We ran harmonic transition-state theory on rev-vdW-DF2 on the surface reaction Ta(CH3)2(NH3)Cl2* → Ta(CH3)(NH3)Cl2* + CH3* on the N termination of ε-phase TaN(10-11) (remark: this method missed its lab check on barriers) and found that its base-10 logarithm of the forward reaction rate constant in s⁻¹ at 200 °C is 7.9, its base-10 logarithm of the forward reaction rate constant in s⁻¹ at 300 °C is 8.7, its base-10 logarithm of the forward reaction rate constant in s⁻¹ at 400 °C is 9.2 and its log10(k_rev/s⁻¹) at 300 °C, per site at unit coverages is 1.9.